Relaxed structures from a DFT study of AlH3(N(CH3)3) adsorbed on Al-terminated θ-CuAl2(001) precovered with 2.2 Me-amd per nm²

They can include metastable forms and reference structures, such as a clean host or a free molecule. Learned potentials proposed many of the starting structures, and made any amorphous part.

A slab (Al81C19Cu30H48N9), relaxed in rev-vdW-DF2 with the first 60 atoms held:
187
Lattice="13.5152 0 0 0 13.5152 0 0 0 27.5" pbc="T T F"
Al 2.275 0.068 6
Al 5.474 0.428 6
Al 13.447 2.275 6
Al 3.131 2.635 6
Al 7.681 2.771 6
Al 10.88 3.131 6
Al 5.338 4.978 6
Al 8.537 5.338 6
Al 13.087 5.474 6
Al 2.771 5.834 6
Al 10.744 7.681 6
Al 0.428 8.041 6
Al 4.978 8.177 6
Al 8.177 8.537 6
Al 2.635 10.384 6
Al 5.834 10.744 6
Al 10.384 10.88 6
Al 0.068 11.24 6
Al 8.041 13.087 6
Al 11.24 13.447 6
Cu 0 0 7.218
Cu 9.461 1.352 7.218
Cu 5.406 2.703 7.218
Cu 1.352 4.055 7.218
Cu 10.812 5.406 7.218
Cu 6.758 6.758 7.218
Cu 2.703 8.109 7.218
Cu 12.164 9.461 7.218
Cu 8.109 10.812 7.218
Cu 4.055 12.164 7.218
Al 3.987 0.924 8.435
Al 7.186 1.284 8.435
Al 11.736 1.419 8.435
Al 1.419 1.779 8.435
Al 9.393 3.627 8.435
Al 12.591 3.987 8.435
Al 3.627 4.122 8.435
Al 6.826 4.482 8.435
Al 1.284 6.33 8.435
Al 4.482 6.69 8.435
Al 9.033 6.826 8.435
Al 12.232 7.186 8.435
Al 6.69 9.033 8.435
Al 9.889 9.393 8.435
Al 0.924 9.529 8.435
Al 4.122 9.889 8.435
Al 12.096 11.736 8.435
Al 1.779 12.096 8.435
Al 6.33 12.232 8.435
Al 9.529 12.591 8.435
Cu 0 0 9.653
Cu 9.461 1.352 9.653
Cu 5.406 2.703 9.653
Cu 1.352 4.055 9.653
Cu 10.812 5.406 9.653
Cu 6.758 6.758 9.653
Cu 2.703 8.109 9.653
Cu 12.164 9.461 9.653
Cu 8.109 10.812 9.653
Cu 4.055 12.164 9.653
Al 5.28 4.983 10.738
Al 2.254 0.063 10.826
Al 5.514 0.411 10.792
Al 13.404 2.283 10.779
Al 3.094 2.643 10.824
Al 7.687 2.807 10.788
Al 10.891 3.119 10.801
Al 13.073 5.454 10.843
Al 10.729 7.664 10.832
Al 0.426 7.986 10.761
Al 5.012 8.208 10.767
Al 8.195 8.544 10.824
Al 2.614 10.389 10.829
Al 5.855 10.73 10.781
Al 10.407 10.899 10.842
Al 0.06 11.237 10.829
Al 8.552 5.365 10.858
Al 2.739 5.823 10.86
Al 8.088 13.061 10.888
Al 11.239 13.423 10.853
Cu 9.478 1.316 12.123
Cu 5.337 2.714 12.125
Cu 6.795 6.774 12.086
Cu 2.746 8.083 12.109
Cu 12.174 9.424 12.118
Cu 13.49 13.5 12.127
Cu 1.321 4.116 12.164
Cu 10.795 5.436 12.206
Cu 8.148 10.812 12.198
Cu 4.002 12.131 12.154
Al 4.519 6.516 12.917
Al 3.845 0.939 12.961
Al 9.286 3.605 13.016
Al 12.506 3.76 13.045
Al 6.773 4.469 13.047
Al 9.886 9.191 13.013
Al 0.982 9.557 12.955
Al 4.427 9.793 12.976
Al 6.323 12.3 13.034
Al 7.158 1.291 13.076
Al 1.348 1.804 13.06
Al 12.552 7.095 13.055
Al 9.72 12.551 13.223
Al 11.653 1.222 13.347
Al 3.525 3.996 13.329
Al 12.379 11.627 13.348
Al 1.751 12.15 13.279
Al 8.926 6.709 13.405
Al 6.945 8.877 13.401
Al 1.647 6.262 13.507
N 11.416 0.841 15.249
H 2.409 8.357 15.15
N 12.882 11.382 15.241
N 1.572 12.175 15.231
N 9.574 12.921 15.159
N 3.361 4.066 15.291
N 2.586 6.27 15.277
N 8.377 6.555 15.294
N 7.114 8.533 15.336
H 11.074 10.323 15.297
H 8.225 11.348 15.256
H 3.604 12.663 15.287
H 3.986 2.078 15.421
H 13.362 1.555 15.514
H 9.693 4.942 15.486
H 6.211 10.409 15.547
C 10.383 0.225 15.841
H 13.281 5.003 15.836
C 2.819 7.607 15.842
C 3.158 5.235 15.914
H 11.205 6.895 15.877
C 7.611 7.442 15.942
H 3.898 7.814 15.948
C 0.496 11.712 15.886
C 8.569 12.168 15.901
C 8.871 5.405 16.049
C 11.863 10.645 15.996
C 2.791 12.447 15.996
C 12.437 1.448 16.102
C 3.898 2.956 16.076
Al 12.754 6.514 16.1
H 8.089 4.635 16.192
C 6.443 9.533 16.171
H 7.684 12.779 16.157
H 12.164 2.464 16.44
H 0.164 7.794 16.431
H 4.902 3.17 16.485
H 12.274 9.734 16.459
H 5.475 9.18 16.573
H 3.108 11.581 16.605
H 2.683 13.326 16.658
H 2.311 7.756 16.808
H 11.374 11.265 16.769
H 8.974 11.719 16.825
H 3.227 2.677 16.908
H 12.671 0.819 16.979
H 9.276 5.704 17.028
H 7.074 9.866 17.012
C 10.12 0.472 17.311
C 3.71 5.41 17.31
H 4.812 5.464 17.263
C 7.299 7.206 17.405
C 0.578 11.481 17.378
H 9.042 0.452 17.517
H 10.512 1.451 17.614
H 7.17 6.137 17.613
H 0.914 10.447 17.579
H 6.388 7.727 17.716
H 3.347 6.318 17.797
H 3.461 4.548 17.943
H 13.114 11.603 17.855
H 1.284 12.165 17.858
H 12.395 4.014 18.018
H 10.847 4.893 18.038
H 8.124 7.566 18.045
H 10.591 13.224 17.952
H 0.937 5.168 18.269
N 12.567 6.095 18.257
C 11.843 4.835 18.492
H 10.852 7.295 18.473
H 0.954 6.92 18.614
H 12.404 8.152 18.655
C 0.417 5.98 18.794
C 11.865 7.223 18.888
H 11.739 4.635 19.575
H 0.398 5.766 19.88
H 11.809 7.096 19.986

A slab (Al81C19Cu30H48N9), relaxed in rev-vdW-DF2 with the first 60 atoms held:
187
Lattice="13.5152 0 0 0 13.5152 0 0 0 27.5" pbc="T T F"
Al 2.275 0.068 6
Al 5.474 0.428 6
Al 13.447 2.275 6
Al 3.131 2.635 6
Al 7.681 2.771 6
Al 10.88 3.131 6
Al 5.338 4.978 6
Al 8.537 5.338 6
Al 13.087 5.474 6
Al 2.771 5.834 6
Al 10.744 7.681 6
Al 0.428 8.041 6
Al 4.978 8.177 6
Al 8.177 8.537 6
Al 2.635 10.384 6
Al 5.834 10.744 6
Al 10.384 10.88 6
Al 0.068 11.24 6
Al 8.041 13.087 6
Al 11.24 13.447 6
Cu 0 0 7.218
Cu 9.461 1.352 7.218
Cu 5.406 2.703 7.218
Cu 1.352 4.055 7.218
Cu 10.812 5.406 7.218
Cu 6.758 6.758 7.218
Cu 2.703 8.109 7.218
Cu 12.164 9.461 7.218
Cu 8.109 10.812 7.218
Cu 4.055 12.164 7.218
Al 3.987 0.924 8.435
Al 7.186 1.284 8.435
Al 11.736 1.419 8.435
Al 1.419 1.779 8.435
Al 9.393 3.627 8.435
Al 12.591 3.987 8.435
Al 3.627 4.122 8.435
Al 6.826 4.482 8.435
Al 1.284 6.33 8.435
Al 4.482 6.69 8.435
Al 9.033 6.826 8.435
Al 12.232 7.186 8.435
Al 6.69 9.033 8.435
Al 9.889 9.393 8.435
Al 0.924 9.529 8.435
Al 4.122 9.889 8.435
Al 12.096 11.736 8.435
Al 1.779 12.096 8.435
Al 6.33 12.232 8.435
Al 9.529 12.591 8.435
Cu 0 0 9.653
Cu 9.461 1.352 9.653
Cu 5.406 2.703 9.653
Cu 1.352 4.055 9.653
Cu 10.812 5.406 9.653
Cu 6.758 6.758 9.653
Cu 2.703 8.109 9.653
Cu 12.164 9.461 9.653
Cu 8.109 10.812 9.653
Cu 4.055 12.164 9.653
Al 2.264 0.064 10.831
Al 5.491 0.417 10.823
Al 13.406 2.273 10.784
Al 3.1 2.645 10.842
Al 7.677 2.787 10.808
Al 10.883 3.106 10.795
Al 5.288 4.994 10.793
Al 8.543 5.334 10.843
Al 13.073 5.461 10.838
Al 10.74 7.663 10.808
Al 0.428 7.984 10.779
Al 5.008 8.191 10.778
Al 8.193 8.531 10.824
Al 2.65 10.395 10.808
Al 5.846 10.72 10.797
Al 10.412 10.911 10.819
Al 0.093 11.235 10.778
Al 2.755 5.827 10.875
Al 8.047 13.069 10.863
Al 11.245 13.427 10.865
Cu 9.466 1.287 12.139
Cu 1.303 4.088 12.127
Cu 6.811 6.75 12.087
Cu 2.736 8.094 12.11
Cu 12.206 9.447 12.097
Cu 13.49 13.487 12.149
Cu 5.326 2.738 12.164
Cu 10.785 5.395 12.158
Cu 8.136 10.787 12.169
Cu 4.031 12.133 12.171
Al 1.045 9.625 12.911
Al 3.853 0.955 13.007
Al 9.306 3.576 13.042
Al 12.488 3.736 13.019
Al 4.547 6.651 13.021
Al 12.406 7.111 13.037
Al 9.914 9.214 12.957
Al 4.419 9.774 13.013
Al 7.149 1.263 13.098
Al 1.361 1.805 13.074
Al 6.811 4.467 13.086
Al 6.351 12.254 13.092
Al 9.726 12.501 13.128
Al 3.507 4.174 13.28
Al 1.429 6.298 13.336
Al 9.006 6.727 13.311
Al 1.811 12.22 13.324
Al 11.639 1.207 13.382
Al 6.961 8.833 13.411
Al 12.564 11.542 13.387
H 8.572 10.872 14.99
N 9.876 12.499 15.085
N 3.208 4.278 15.219
N 1.881 6.197 15.238
N 8.709 6.627 15.238
H 11.49 9.833 15.248
N 11.456 0.705 15.269
H 4.642 2.77 15.287
H 10.342 5.326 15.33
H 1.06 8.115 15.316
N 7.201 8.424 15.331
N 13.052 11.227 15.285
N 1.627 12.274 15.281
H 3.55 13.092 15.37
H 13.021 2.064 15.547
H 6.115 10.192 15.638
C 9.057 11.489 15.76
C 10.637 13.317 15.828
C 2.551 5.233 15.883
C 7.85 7.402 15.912
C 0.627 11.668 15.933
C 4.013 3.338 15.981
C 9.523 5.664 15.983
C 1.373 7.325 16.017
C 12.218 10.235 15.969
H 5.185 1.063 16.121
C 2.766 12.751 16.058
C 12.358 1.437 16.16
C 6.397 9.291 16.199
H 8.949 4.765 16.276
H 12.809 9.38 16.338
H 9.647 10.81 16.396
H 8.258 11.938 16.368
H 7.936 0.862 16.487
H 3.402 2.6 16.532
H 5.453 8.811 16.521
H 0.486 7.062 16.622
H 2.499 0.1 16.695
Al 6.447 0.278 16.662
H 4.694 3.844 16.691
H 2.146 7.757 16.677
H 3.212 11.963 16.691
H 12.993 0.758 16.757
H 11.817 2.113 16.849
H 11.655 10.659 16.817
H 9.979 6.113 16.882
H 6.209 12.223 16.934
H 6.955 9.62 17.092
C 10.613 13.224 17.335
C 2.613 5.255 17.393
C 7.601 7.115 17.377
C 0.782 11.403 17.414
H 7.792 6.061 17.61
H 6.562 7.344 17.646
H 1.485 10.567 17.579
H 3.513 5.797 17.734
H 9.842 12.54 17.698
H 11.589 12.895 17.725
H 10.419 0.706 17.759
H 2.666 4.238 17.801
H 1.739 5.755 17.824
H 13.348 11.143 17.892
H 1.201 12.28 17.926
H 8.251 7.727 18.026
H 5.815 2.847 18.251
H 4.17 1.118 18.534
H 7.546 2.483 18.477
N 6.251 0.834 18.706
C 6.534 2.276 18.851
H 4.672 12.984 18.993
C 4.873 0.538 19.144
H 8.231 0.273 19.161
H 7.013 12.497 19.363
C 7.213 0.052 19.507
H 6.458 2.585 19.91
H 4.737 0.792 20.212
H 7.128 0.306 20.579

A slab (Al80C16Cu30H36N8), relaxed in rev-vdW-DF2 with the first 60 atoms held:
170
Lattice="13.5152 0 0 0 13.5152 0 0 0 30" pbc="T T F"
Al 2.275 0.068 6
Al 5.474 0.428 6
Al 13.447 2.275 6
Al 3.131 2.635 6
Al 7.681 2.771 6
Al 10.88 3.131 6
Al 5.338 4.978 6
Al 8.537 5.338 6
Al 13.087 5.474 6
Al 2.771 5.834 6
Al 10.744 7.681 6
Al 0.428 8.041 6
Al 4.978 8.177 6
Al 8.177 8.537 6
Al 2.635 10.384 6
Al 5.834 10.744 6
Al 10.384 10.88 6
Al 0.068 11.24 6
Al 8.041 13.087 6
Al 11.24 13.447 6
Cu 0 0 7.218
Cu 9.461 1.352 7.218
Cu 5.406 2.703 7.218
Cu 1.352 4.055 7.218
Cu 10.812 5.406 7.218
Cu 6.758 6.758 7.218
Cu 2.703 8.109 7.218
Cu 12.164 9.461 7.218
Cu 8.109 10.812 7.218
Cu 4.055 12.164 7.218
Al 3.987 0.924 8.435
Al 7.186 1.284 8.435
Al 11.736 1.419 8.435
Al 1.419 1.779 8.435
Al 9.393 3.627 8.435
Al 12.591 3.987 8.435
Al 3.627 4.122 8.435
Al 6.826 4.482 8.435
Al 1.284 6.33 8.435
Al 4.482 6.69 8.435
Al 9.033 6.826 8.435
Al 12.232 7.186 8.435
Al 6.69 9.033 8.435
Al 9.889 9.393 8.435
Al 0.924 9.529 8.435
Al 4.122 9.889 8.435
Al 12.096 11.736 8.435
Al 1.779 12.096 8.435
Al 6.33 12.232 8.435
Al 9.529 12.591 8.435
Cu 0 0 9.653
Cu 9.461 1.352 9.653
Cu 5.406 2.703 9.653
Cu 1.352 4.055 9.653
Cu 10.812 5.406 9.653
Cu 6.758 6.758 9.653
Cu 2.703 8.109 9.653
Cu 12.164 9.461 9.653
Cu 8.109 10.812 9.653
Cu 4.055 12.164 9.653
Al 7.691 2.829 10.727
Al 2.296 0.083 10.782
Al 13.456 2.279 10.837
Al 3.123 2.637 10.834
Al 10.924 3.135 10.773
Al 5.27 4.986 10.764
Al 0.413 7.977 10.822
Al 5.01 8.204 10.793
Al 8.205 8.51 10.801
Al 2.599 10.38 10.817
Al 5.848 10.748 10.794
Al 10.371 10.881 10.806
Al 11.23 13.437 10.833
Al 5.489 0.414 10.89
Al 8.555 5.369 10.861
Al 13.084 5.461 10.904
Al 2.73 5.829 10.855
Al 10.763 7.669 10.851
Al 0.029 11.252 10.87
Al 8.008 13.077 10.89
Cu 9.482 1.317 12.109
Cu 5.31 2.694 12.148
Cu 6.784 6.758 12.101
Cu 2.709 8.103 12.127
Cu 8.07 10.733 12.092
Cu 4.064 12.091 12.066
Cu 13.476 0.004 12.165
Cu 1.33 4.016 12.175
Cu 10.797 5.445 12.179
Cu 12.168 9.426 12.164
Al 1.688 1.623 13.028
Al 11.814 1.699 13.027
Al 9.324 3.609 12.991
Al 6.794 4.453 13.036
Al 4.494 6.552 12.973
Al 9.849 9.267 13.005
Al 0.956 9.613 13.045
Al 4.373 9.784 12.999
Al 7.256 1.529 13.083
Al 11.776 11.81 13.07
Al 1.808 12.116 13.108
Al 4.239 0.717 13.314
Al 3.536 4.034 13.341
Al 8.97 6.75 13.347
Al 12.36 7.151 13.257
Al 9.235 12.633 13.301
Al 12.628 4.247 13.402
Al 1.549 6.226 13.363
Al 6.956 8.853 13.436
Al 6.263 11.921 13.399
N 7.758 12.671 14.647
N 5.484 13.414 14.648
C 6.905 0.392 14.776
N 8.521 6.524 15.246
N 12.146 6.994 15.214
H 1.649 8.208 15.23
H 11.847 9.063 15.231
N 3.262 4.113 15.288
N 12.722 4.727 15.3
N 2.166 6.179 15.251
H 4.359 2.346 15.42
H 9.995 5.048 15.373
N 7.055 8.357 15.357
H 0.122 2.853 15.488
H 8.593 11.005 15.626
H 3.858 12.471 15.597
H 5.938 10.088 15.695
C 2.761 5.181 15.923
C 12.393 5.876 15.913
C 7.623 7.269 15.905
C 11.819 8.224 15.941
C 8.19 11.998 15.892
C 4.813 12.945 15.881
C 7.2 1.211 16.026
H 8.265 1.498 16.036
H 6.611 2.141 16.026
C 9.15 5.417 15.97
C 1.958 7.444 15.961
C 3.861 3.054 16.096
C 13.164 3.607 16.135
H 8.462 4.564 16.116
C 6.192 9.162 16.226
H 2.884 7.811 16.436
H 10.8 8.191 16.371
H 5.401 12.198 16.436
H 8.997 12.559 16.397
H 5.229 8.665 16.45
H 4.584 0.261 16.571
H 7.375 11.851 16.615
H 3.104 2.485 16.668
H 12.324 3.107 16.651
H 1.166 7.388 16.726
H 12.541 8.448 16.744
H 4.625 3.432 16.799
H 0.393 3.918 16.887
H 6.987 0.672 16.967
H 9.537 5.734 16.953
H 6.687 9.43 17.175
C 7.236 6.857 17.309
C 2.948 5.29 17.42
H 7.252 5.765 17.413
C 12.306 5.886 17.423
H 6.234 7.21 17.571
H 3.982 5.601 17.653
H 11.875 4.946 17.791
H 11.694 6.714 17.793
H 2.785 4.323 17.912
H 2.272 6.024 17.869
H 13.306 5.979 17.879
H 7.938 7.269 18.055
